Calculated properties

a 4-layer stack of InSe in AbbA BccB CaaC AbbA stacking (sites lettered from the bottom, anions in capitals, doped by two symmetric gates, carriers at 300 K, atoms held fixed, steps are vacuum above minus below, each extrapolated to the plane midway between the outermost atoms) was studied in DFT-LDA (remark: the same calculation in r2SCAN+rVV10 missed its lab check), where its out-of-plane potential step at hole sheet concentration ps = 3×10¹³ cm⁻² equals -29.1 mV, its out-of-plane potential step at hole sheet concentration ps = 1×10¹³ cm⁻² equals -33.1 mV, its out-of-plane potential step at hole sheet concentration ps = 0.3×10¹³ cm⁻² equals -35.1 mV, its built-in potential step without free carriers equals -36.0 mV, its ΔV at ne = 0.3×10¹³ cm⁻² equals -39.3 mV and its ΔV at ne = 1×10¹³ cm⁻² equals -43.8 mV.

the gas-phase DEA reaction LaFCl2 + e⁻ → LaFCl + Cl⁻ was studied in PBE0-D3(BJ)//ωB97X-D3(BJ) (remark: not checked against measurements), where its Eth (thermochemical, 0 K) equals 1.74 eV.

A Ga atom (neighbours O at 1.86, 1.89 and 1.89 Å; nearest metal Ga at 2.80 Å; 1.6 Å from the defect) with the most spin in its sphere at an O vacancy (charge +1; the missing O was bonded to 3 Ga; nearest metals Ga at 1.6 Å, Ga at 1.8 Å, Ga at 2.1 Å, Ga at 3.2 Å and Ga at 3.9 Å) in amorphous In-Ga oxide (In:Ga = 1:5) was studied in HSE06 on r²SCAN geometries (remark: a learned potential made the glass; this form is never the stable one in HSE06), where its s contribution to the local spin moment in the PAW sphere equals 0.085 electrons, its p-projected spin density integrated over the atomic PAW sphere equals 0.100 electrons and its d spin density integrated over the atom's PAW sphere equals 0.015 electrons.

Within rev-vdW-DF2, cyclo[CCHCH2CHCHCHCHCH] adsorbed on the Al-terminated (001) surface of θ-CuAl2 (remark: this method missed its lab check) is found to have a formation energy referenced to gas-phase CH4 and H2 of 8.57 eV.

Within r²SCAN-D4//ωB97X-D3(BJ), electron-induced heterolysis of gas-phase Ru(PH3) into the Ru anion and the PH3 cation (remark: not checked against measurements; a species has a lower, rearranged form; an atom's spin-orbit lowering may be too small) is found to have an Eth (thermochemical, 0 K) of 9.96 eV.

An N atom (bonded to 3 Si at 1.64 to 1.80 Å; 2.9 Å from the defect's centre; 4.3 Å into the amorphous Si3N4 from the interface at the Ga face (0001) of GaN) at an N vacancy (charge +1; 5.1 Å into the amorphous Si3N4 from the interface at the Ga face (0001) of GaN) in a stack of Si3N4/GaN system (polar GaN orientations) was studied in HSE06 ΔSCF (remark: atoms' shifts narrowly missed their lab check; one small model of the interface; includes a wider rearrangement of the stack; atoms move off their sites; not converged with the cell's size), where its N 1s core-level shift relative to the same atom in the defect-free structure equals 0.76 eV.

Within harmonic transition-state theory on r²SCAN+rVV10//rev-vdW-DF2, the reaction Si3H8* + Br* → SiH3SiH2SiH2* + HBr* on Si-terminated ZrSi2(021) (axes c < a < b) (remark: the same calculation in rev-vdW-DF2 missed its lab check on barriers; a pose with a barely broken bond is lower) is found to have a common logarithm of the rate constant of the forward reaction in s⁻¹ per site, at 200 °C and unit coverages of -6.7, a common logarithm of the rate constant of the forward reaction in s⁻¹ per site, at 300 °C and unit coverages of -3.2 and a common logarithm of the rate constant of the forward reaction in s⁻¹ per site, at 400 °C and unit coverages of -0.8.

the gas-phase dissociative electron attachment e⁻ + SiF2(SMe) → SiF(SMe)⁻ + F was studied in r²SCAN-D4//ωB97X-D3(BJ) (remark: not checked against measurements), where its Eth (thermochemical, 0 K) equals 4.15 eV.

Mo(NH2)Cl on Mo/N-terminated β-Mo2N(001) was studied in RPBE//rev-vdW-DF2 (remark: the same calculation in rev-vdW-DF2 missed its lab check; the program warned about an electronic state), where its formation energy relative to Mo(s), HCl(g), NH3(g) and H2(g) equals -1.12 eV.

Within DFT (PBEsol), hexagonal cobalt (Co) [P63/mmc] (under a constant hydrostatic pressure of 4 GPa, in tension along [2-1-10], other stresses relaxed, stress and strain counted from the hydrostatic state) is found to have an effective elastic modulus of the slowest sound wave at tensile strain ε = 7.5% of 21.5 GPa.

Within rev-vdW-DF2, the band of the symmetric W-F stretch of F bonded to W (mixed with the bend of OH bonded to two Hf; one mode per cell) at the reacting site after the step O-H* + WF6 → O-WF5* + HF on hydroxylated monoclinic HfO2(-111), with 2.3 terminal OH and 2.3 bridging OH per nm² (1.3 nm² cell) (remark: such values missed their lab check in r2SCAN+rVV10; the product may have lower forms) is found to have a harm. freq. of 685 cm⁻¹.

Within rev-vdW-DF2//r²SCAN+rVV10, the etch step (*Si)2(*SiF)SiF → the surface without it + SiF2(g) (SiF2 leaving, with its neighbour's F; once the site has reacted with 1 F2) on bare Si(100), with buckled dimers (p(2×2)) (1.18 nm² cell) (remark: r2SCAN+rVV10 missed its lab check on barriers; for the first to leave a perfect terrace; it's only for a move to another site; other bonds change too; the saddle may be that of another motion) is found to have a highest overall barrier between any state and a later state, with the desorption step counted of 4.08 eV.

Within CCSD(T)//ωB97X-D3(BJ), Zn(C2H5)2 + Si2H6 → Zn(C2H5)(SiH3) + SiH3CH2CH3 (silylation, gas phase) (remark: not checked against measurements; its basis overbinds saddles with such heavy atoms, so the barrier is probably too low) is found to have an enthalpy of activation at 298 K (singlet pathway, from separated reactants) of 137.0 kJ/mol.

An O atom (bonded to 3 Ga; 2.54 Å from the defect) at an O vacancy (charge +2; the missing O was bonded to 2 Ga and 1 Zn; nearest metals Ga at 1.9 Å, Ga at 2.0 Å, Zn at 2.7 Å, Zn at 2.8 Å and Zn at 3.2 Å) in amorphous phase of InGaZnO4 (3 K/ps quench) was studied in DFT (r2SCAN) (remark: not checked against measurements; a learned potential made the glass; without the cell's charged background, about 0.2 eV higher per unit of positive charge; with the core hole its sign may differ), where its initial-state O 1s core-level binding energy shift relative to the O average in the defect-free film equals 0.36 eV and its ΔEB(O 1s, initial state) with respect to the same site in the defect-free cell equals 0.01 eV.

tetragonal YNi2Si2 [I4/mmm] ((001) top surface, current in that plane and perpendicular to [100], single crystal with fully diffuse surfaces) was studied in r²SCAN + a Boltzmann size-effect model (remark: not checked against measurements; its bulk resistivity comes from a calculation that missed its lab check), where its 295 K resistivity of a square nanowire, 5 nm × 5 nm cross-section equals 47.8 μΩ cm, its 295 K resistivity of a square nanowire, 10 nm × 10 nm cross-section equals 34.2 μΩ cm and its 295 K resistivity of a square nanowire, 20 nm × 20 nm cross-section equals 27.3 μΩ cm.

Within optB88-vdW//rev-vdW-DF2, the reaction CHCH2CH2C* → CCH2CH2C* + H* on Ir(111) (remark: the same calculation in rev-vdW-DF2 missed its lab check; the saddle has no imaginary mode on a rigid slab) is found to have an ETS − EIS, with the adsorbed reactant as initial state of 0.09 eV.

Within rev-vdW-DF2 on r²SCAN+rVV10 geometries, the reaction Al-O + HF → Al-F + H-O of one molecule with one Al-O bond in vitreous Al2O3 (at one 1.85 Å bond picked for a low transition state, with the attacked Al bonded to 5 O, and the leaving O to 3 Al at angles of 92° and 145° to the bond) (remark: the same calculation in r2SCAN+rVV10 missed its lab check on reaction energies; a learned potential made the glass; the search is unsure in glasses with a metal; the attacked bond doesn't fully break) is found to have a reaction energy relative to the gas-phase molecule and the pristine glass (negative = exothermic) of -0.38 eV.

the gas-phase reaction OCHNCO → NHCO + CO was studied in RPBE//PBE0-D3(BJ) (remark: the same calculation in ωB97M-V missed its lab check on main-group barriers), where its ΔH‡_298 (single step) equals 203.3 kJ/mol.

Within ωB97M-V/SMD//B3LYP-D4, the solution-phase reaction Ti(OH)3(OSi(OH)3) + H3PO4 = Ti(OH)3(OP(O)(OH)2) + Si(OH)4 (as written, in water) (undissociated molecules at 1 mol/L in pure water, no explicit solvent) (remark: checked against only a few measurements) is found to have a ΔG at 25 °C of -8.2 kJ/mol and a ΔE_elec of reaction of -7.0 kJ/mol.

Within detailed balance with unit sticking on r²SCAN+rVV10//rev-vdW-DF2, atomic fluorine adsorbed on copper (111) (remark: the same calculation in rev-vdW-DF2 missed its lab check on binding energies) is found to have a desorption rate constant at 200 °C, log10(k/s⁻¹) of -29.1, a desorption rate constant at 300 °C, log10(k/s⁻¹) of -21.5 and a desorption rate constant at 400 °C, log10(k/s⁻¹) of -16.2.

An O atom (neighbours In at 2.11 Å (which has 5 O), In at 2.23 Å (6 O), In at 2.25 Å (5 O), In at 2.42 Å (5 O); 2.62 Å from the defect) at an O vacancy (charge 0; the missing O was bonded to 3 In; nearest metals In at 1.8 Å, In at 1.8 Å, In at 3.0 Å, In at 3.2 Å and In at 3.5 Å) in amorphous In-Ga-Zn oxide (In:Ga:Zn = 10:1:1) (1 eV broadening, energy scale calibrated to ZnO's measured peak) was studied in LAK with a full core hole on r²SCAN geometries (remark: not checked against measurements; a learned potential made the glass), where its cross section at the 1st of 3 maxima in the O K-edge NEXAFS spectrum equals 1.05 Mb, its σ_peak (O K-edge, 2nd of 3 peaks) equals 0.69 Mb and its absolute height of the 3rd of 3 oxygen K-edge absorption peaks equals 0.68 Mb.

Within HSE06-D3(BJ)//r²SCAN+rVV10, the reaction BH3(g) → BH2* + H* (dissociative adsorption) at the two atoms of one dimer (bare Si and bare Si) on clean Si0.5Ge0.5(001) 2x1 (2.46 nm² cell) (remark: not checked against measurements; one random arrangement of the alloy) is found to have a pre-reaction adsorption energy, negative when bound of -2.11 eV and a reaction energy from separated reactants to product of -2.02 eV.

the aqueous [As(OH)3] complex (trigonal pyramidal, singlet) was studied in B3LYP-D4/C-PCM with 12 explicit outer waters (remark: a structure keeps a stray imaginary mode), where its average As–OH bond length equals 1.814 Å, its average number of HBs donated to the outer solvating waters equals 3 and its avg. no. of H-bonds accepted from outer H₂O equals 3.7.

Within HSE06 on r²SCAN geometries, an O atom (bonded to 4 In; 2.86 Å from the defect) at an O vacancy holding two H (charge 0; as two H on metals; the missing O was bonded to 2 In and 2 Zn; nearest metals Zn at 1.8 Å, In at 2.2 Å, In at 2.4 Å, Zn at 3.0 Å and Ga at 3.4 Å) in amorphous In-Ga-Zn-O (In:Ga:Zn = 1:1:2) (remark: such values missed their lab check; a learned potential made the glass; the sign means little, as η is near 1) is found to have a ¹⁷O quadrupolar coupling constant C_Q of -1.24 MHz.